Computed values

compound	space group	system	theory	remark	formation energy E_f [eV]
Pb3ZrTi2O9	Pm	neutral Zr-on-Pb antisite (4-fold site), 30-atom cell, from the pure elements	PET-OMAD-S (machine-learned potential)	-	-2.55
Se7TeW4	P3m1, trigonal	neutral native Se interstitial, vs. pure elements, 36 atoms/cell	DFT-PBE	doubtful: it includes the strain energy of another functional's geometry	3.20